Within r2SCAN, Ac4O4Br3Cl in I4mm is found to have a density ρ of 7.488 g/cm3, a mean NN distance of 2.780 Å, a unit-cell edge length a of 6.073 Å, a lattice parameter c of 15.00 Å, an average distance from Cl to its 13 nearest neighbors of 3.485 Å and an average distance from Br to its 13 nearest neighbors of 3.510 Å. Within rSCAN, the (100) surface plane of In2AlSb3 in I-4m2 (9.1 Å film) (remark: doubtful: it includes the strain energy of another functional's geometry) is found to have a specific surface energy of 0.49 J m⁻².